Simulation summary

We ran r2SCAN+rVV10 on Ca-substituted wurtzite ZnO (25% cation-site substitution) ((0001) film, -2% epitaxial strain, one Zn36Ca12O48 SQS supercell, single-domain state) (remark: not checked against measurements) and found that its elastic constant C11 is 167 GPa, its elastic constant C12 is 115 GPa, its elastic constant C13 is 105 GPa, its elastic constant C33 is 163 GPa and its elastic constant C44 is 26 GPa.
We ran r2SCAN+rVV10 on polar o-ZrO2 co-doped with cation-site Y (3.12%) and anion-site H (1.56%) (fully relaxed (zero stress), one Zr31YO63H SQS realization, single ferroelectric domain, Voigt axes 1 ∥ long lattice vector and 3 ∥ P counted from fluorite) (remark: not checked against measurements) and found that its elastic constant C11 is 370 GPa, its elastic constant C22 is 383 GPa, its elastic constant C33 is 371 GPa, its elastic constant C23 is 125 GPa, its elastic constant C13 is 110 GPa and its elastic constant C12 is 145 GPa.
When Ga,V-codoped polar orthorhombic ZrO2 (Pca2₁) with 3.12% Ga and 3.12% V on the cation sites (fully relaxed (zero stress), one Zr30GaVO64 SQS realization, single ferroelectric domain, Voigt axes 1 ∥ long lattice vector and 3 ∥ P counted from fluorite) is calculated with r²SCAN (remark: not checked against measurements), the elastic constant C11 is 285 GPa, the elastic constant C22 is 370 GPa, the elastic constant C33 is 374 GPa, the elastic constant C23 is 125 GPa, the elastic constant C13 is 86 GPa and the elastic constant C12 is 111 GPa.
We ran GGA-PBEsol on Mg-substituted polar orthorhombic ZrO2 with Mg on 3.12% of cation sites, having compensating vacancies on 1.56% and uncompensated vacancies on 3.12% of its O sites (fully relaxed (zero stress), one Zr31MgO61 SQS realization, single ferroelectric domain, Voigt axes 1 ∥ long lattice vector and 3 ∥ P counted from fluorite) (remark: not checked against measurements) and found that its elastic constant C11 is 327 GPa, its elastic constant C22 is 354 GPa, its elastic constant C33 is 346 GPa, its elastic constant C23 is 121 GPa, its elastic constant C13 is 107 GPa and its elastic constant C12 is 133 GPa.
When Al,Ta-codoped polar orthorhombic Hf0.5Zr0.5O2 (Pca2₁) with 6.25% Al and 6.25% Ta on the cation sites ((001) film, 0% biaxial strain, Hf14Zr14Al2Ta2O64 SQS cell, single domain, axis 1 = long axis, axis 3 ∥ P (fluorite reference)) is calculated with r²SCAN (remark: not checked against measurements), the elastic constant C11 is 301 GPa, the elastic constant C22 is 387 GPa, the elastic constant C33 is 391 GPa, the elastic constant C23 is 129 GPa, the elastic constant C13 is 84 GPa and the elastic constant C12 is 112 GPa.
We ran DFT-LDA on wurtzite ZnO doped with Ga (12.5% of cation sites), charge-compensated by cation vacancies (6.25% of cation sites) (single-domain, fully relaxed Zn39Ga6O48 supercell, one special quasi-random structure) (remark: not checked against measurements) and found that its elastic constant C11 is 188 GPa, its elastic constant C12 is 113 GPa, its elastic constant C13 is 96 GPa, its elastic constant C33 is 188 GPa and its elastic constant C44 is 37 GPa.
We ran r2SCAN+rVV10 on calcium-doped Hf0.75Zr0.25O2 in the polar Pca2_1 phase, Ca on 6.25% of cation sites with compensating V_O on 3.12% of O sites (fully relaxed (zero stress), one Hf23Zr7Ca2O62 SQS realization, single ferroelectric domain, Voigt axes 1 ∥ long lattice vector and 3 ∥ P counted from fluorite) (remark: not checked against measurements) and found that its elastic constant C11 is 368 GPa, its elastic constant C22 is 375 GPa, its elastic constant C33 is 378 GPa, its elastic constant C23 is 127 GPa, its elastic constant C13 is 119 GPa and its elastic constant C12 is 148 GPa.
When polar orthorhombic (Pca21) Hf0.5Zr0.5O2 with N on 3.12% of the anion sites and compensating vacancies on 1.56% of the O sites ((001) film at -2% biaxial strain, one quasi-random Hf16Zr16O61N2 cell, single domain, axis 1 the long one and 3 along the polarization as counted from fluorite) is calculated with r²SCAN (remark: not checked against measurements), the elastic constant C11 is 446 GPa, the elastic constant C22 is 409 GPa, the elastic constant C33 is 434 GPa, the elastic constant C23 is 155 GPa, the elastic constant C13 is 138 GPa and the elastic constant C12 is 197 GPa.
When polar orthorhombic (Pca21) HfO2 with Y on 6.25% of the cation sites and Mo on 3.12% of the cation sites (stress-free, one quasi-random Hf29Y2MoO64 cell, single domain, axis 1 the long one and 3 along the polarization as counted from fluorite) is calculated with DFT-LDA (remark: not checked against measurements), the elastic constant C11 is 406 GPa, the elastic constant C22 is 401 GPa, the elastic constant C33 is 387 GPa, the elastic constant C23 is 136 GPa, the elastic constant C13 is 130 GPa and the elastic constant C12 is 163 GPa.
When Ba,Ta-codoped polar orthorhombic Hf0.5Zr0.5O2 (Pca2₁) with 3.12% Ba and 6.25% Ta on the cation sites (fully relaxed (zero stress), one Zr15Hf14Ta2BaO64 SQS realization, single ferroelectric domain, Voigt axes 1 ∥ long lattice vector and 3 ∥ P counted from fluorite) is calculated with DFT-LDA (remark: not checked against measurements), the elastic constant C11 is 389 GPa, the elastic constant C22 is 385 GPa, the elastic constant C33 is 354 GPa, the elastic constant C23 is 131 GPa, the elastic constant C13 is 123 GPa and the elastic constant C12 is 162 GPa.
When sodium-doped HfO2 in the polar Pca2_1 phase, Na on 6.25% of cation sites with compensating V_O on 4.69% of O sites (fully relaxed (zero stress), one Hf30Na2O61 SQS realization, single ferroelectric domain, Voigt axes 1 ∥ long lattice vector and 3 ∥ P counted from fluorite) is calculated with HSE (remark: not checked against measurements; the polar phase is strongly distorted), the elastic constant C11 is 280 GPa, the elastic constant C22 is 388 GPa, the elastic constant C33 is 399 GPa, the elastic constant C23 is 132 GPa, the elastic constant C13 is 92 GPa and the elastic constant C12 is 127 GPa.
We ran r2SCAN+rVV10 on polar orthorhombic (Pca21) HfO2 with Mg on 6.25% of the cation sites and Nb on 12.5% of the cation sites (stress-free, one quasi-random Hf26Nb4Mg2O64 cell, single domain, axis 1 the long one and 3 along the polarization as counted from fluorite) (remark: not checked against measurements) and found that its elastic constant C11 is 363 GPa, its elastic constant C22 is 394 GPa, its elastic constant C33 is 389 GPa, its elastic constant C23 is 125 GPa, its elastic constant C13 is 99 GPa and its elastic constant C12 is 136 GPa.
We ran r2SCAN+rVV10 on lanthanum-doped HfO2 in the polar Pca2_1 phase, La on 6.25% of cation sites with compensating V_O on 1.56% of O sites ((111) film, +3% biaxial strain, Hf30La2O63 SQS cell, single domain, axis 1 = long axis, axis 3 ∥ P (fluorite reference)) (remark: not checked against measurements) and found that its elastic constant C11 is 167 GPa, its elastic constant C22 is 323 GPa, its elastic constant C33 is 334 GPa, its elastic constant C23 is 85 GPa, its elastic constant C13 is 26 GPa and its elastic constant C12 is 40 GPa.
We ran DFT-LDA on Ga,P-codoped polar orthorhombic Hf0.5Zr0.5O2 (Pca2₁) with 3.12% Ga and 3.12% P on the cation sites (fully relaxed (zero stress), one Hf15Zr15GaPO64 SQS realization, single ferroelectric domain, Voigt axes 1 ∥ long lattice vector and 3 ∥ P counted from fluorite) (remark: not checked against measurements) and found that its elastic constant C11 is 358 GPa, its elastic constant C22 is 367 GPa, its elastic constant C33 is 369 GPa, its elastic constant C23 is 135 GPa, its elastic constant C13 is 123 GPa and its elastic constant C12 is 144 GPa.
We ran GGA-PBEsol on Cd-substituted wurtzite ZnS (8.33% cation-site substitution) (single-domain, fully relaxed Zn44Cd4S48 supercell, one special quasi-random structure) (remark: not checked against measurements) and found that its elastic constant C11 is 121 GPa, its elastic constant C12 is 59 GPa, its elastic constant C13 is 46 GPa, its elastic constant C33 is 143 GPa and its elastic constant C44 is 27 GPa.
We ran GGA-PBEsol on wurtzite Zn0.67Mg0.33O doped with Ga (4.17% of cation sites), charge-compensated by cation vacancies (2.08% of cation sites) (single-domain, fully relaxed Zn29Mg16Ga2O48 supercell, one special quasi-random structure) (remark: not checked against measurements) and found that its elastic constant C11 is 188 GPa, its elastic constant C12 is 109 GPa, its elastic constant C13 is 95 GPa, its elastic constant C33 is 173 GPa and its elastic constant C44 is 39 GPa.